Computed values

SiO2(101) (α-cristobalite, 4.9 single silanols/nm²), band of the rock of CH3 bonded to O (2 modes per cell) at the reacting site after the step O-H* + Hf(MeCp)2Me(OMe) → O-Hf(MeCp)Me(OMe)* + MeCpH, in-plane cell area of 1.6 nm²; DFT-PBEsol (remark: not checked against measurements; the product may have lower forms); infrared intensity (per cell, field normal to the surface): 16 km/mol